{"formula": "aqueous-phase ligand exchange equilibrium [Rh(H2O)6]³⁺ + C6H5N3 ⇄ [Rh(C6H5N3)(H2O)5]³⁺ + H2O", "case": "ligand, in any protonation state: benzotriazole", "xc": "ωB97M-V/SMD//B3LYP-D4 with no outer waters", "remark": "this method missed its lab check; the method's mean absolute error on like measurements is 9.3 log units", "log10 of the binding constant at 25 °C": 7.0, "standard Gibbs energy of reaction at 25 °C [kJ/mol]": -39.9}
{"formula": "reaction [CoBr(H2O)5]⁺ + Br⁻ ⇌ [CoBr2(H2O)4] + H2O in aqueous solution", "xc": "ωB97M-V/C-PCM//B3LYP-D4 with no outer waters", "remark": "the same calculation in ωB97M-V/SMD missed its lab check", "log10 of the binding constant at 25 °C": 3.3}